Formula	Symmetry	Method	Result
Cr2O2BrF	Pmm2	r2SCAN+U+rVV10	formation energy per atom -2.1 eV atom⁻¹
Ta2CrFe intermetallic	P4/mmm, no. 123	r2SCAN meta-GGA	atomic volume 14 Å3/atom